Simulation summary

[DFT-PBEsol] TiSiC2 (No. 115): hole effective mass (harmonic mean over directions) = 1.182 m_0
[DFT-HSE06] V2MoSe6 (P-1): electronic DOS in a window of about ±0.4 eV centered on the Fermi energy = 0.284 states/eV per atom
[DFT-r2SCAN] Cs2MnI6 (No. 225): enthalpy of formation = -1.24 eV per atom
[TPSS] Ga4Al4AsPSb6 (Cm), at 6 GPa: electronic DOS in a window of about ±0.4 eV centered on the Fermi energy = 0.046 states/eV per atom
[DFT-PBEsol] ZnGaSnBi3 (No. 44), +6.75% shear, axes [001] and [100]: electronic DOS in a window of about ±0.2 eV centered on the Fermi energy = 0.157 states/eV per atom, total energy per atom referenced to zero strain = 10.61 meV atom⁻¹, shear stress component = 1.495 GPa
[vdW-DF-cx] Nb6MoPd (No. 139): theoretical band gap E_g = 0.00 eV
[SCAN] PtP (R-3m), -4.5% biaxial strain in the (0001) plane: electronic DOS in a window of about ±0.2 eV centered on the Fermi energy = 0.437 states/eV per atom, mean Fermi velocity ⟨v_F⟩ = 6.980 10⁵ m/s
[DFT-PBEsol] Nb3Co3Pt2 (No. 25): net spin moment = 0.37 μB per atom
[DFT-r2SCAN] Ga6PAs5 (No. 5), +2% axial strain in the [100] direction: hole effective mass (harmonic mean over directions) = 0.134 m_0, total energy per atom referenced to zero strain = 3.034 meV atom⁻¹, σ (uniaxial, tension positive) = 2.183 GPa
[DFT-r2SCAN] Ir2Cu3Al3 (P3m1), +1.5% biaxial strain in the (0001) plane, other dimensions held: average nearest-neighbor distance = 2.482 Å, shortest center-to-vertex distance in the Ir coordination polyhedron = 2.440 Å, longest Ir–neighbour distance in the first coordination sphere = 2.785 Å
[SOGGA] Ti2CoPd3Ge3 (Amm2): net spin moment = 0.23 μB per atom
[PET-MAD-S 1.6 (machine-learned potential)] V5W2 (R-3m): cell volume per atom = 14.2 Å^3/atom
[PBEsol+DMFT] Mg2Fe2Ge2N (No. 12), (010) plane strained biaxially by +1.5%, remaining dimensions unchanged: maximum dynamically screened moment of a d shell in the paramagnetic state = 0.353 Bohr magnetons, largest equal-time local magnetic moment of any d shell = 1.821 Bohr magnetons, ratio of the quasiparticle effective mass to the band mass = 1.417
[DFT-HSE06] Cd2SnSSe2 (No. 164) (remark: doubtful): theoretical minimum direct band gap = 1.226 eV
[DFT-PBEsol] Zr6CN5 (C2/m), +2% uniaxial strain along [010], other dimensions held: electronic DOS in a window of about ±0.4 eV centered on the Fermi energy = 0.291 states/eV per atom, total energy per atom referenced to zero strain = 6.733 meV atom⁻¹, σ (uniaxial, tension positive) = 9.034 GPa
[MS1] β1-Cu3Al, [111] axis strained by +1%, remaining dimensions unchanged: electronic DOS in a window of about ±0.2 eV centered on the Fermi energy = 0.260 states/eV per atom, mean Fermi velocity ⟨v_F⟩ = 12.00 10⁵ m/s, total energy per atom referenced to zero strain = 0.306 meV atom⁻¹, σ (uniaxial, tension positive) = 3.151 GPa